According to r²SCAN ΔSCF on r²SCAN+rVV10 geometries, a surface Al atom (bonded to 5 O, and to N of the adsorbate; 1.8 Å below the adsorbate-free surface's top heavy atom) beside intact adsorbed SiH3(NEt2) on amorphous Al2O3 with 7.2 OH per nm² (coverage 0.90 per nm²) (remark: its lab check passed, but had no case like this; one small patch, and a learned potential made the glass; the surface is metastable, as it has a lower form) has an EB(Al 2p3/2) − EB(substrate Al 2p3/2) of 0.68 eV, an Al 2p3/2 initial-state shift vs. the substrate line of 0.71 eV and a core-hole screening contribution to the Al 2p3/2 BE shift relative to the substrate signal of -0.03 eV.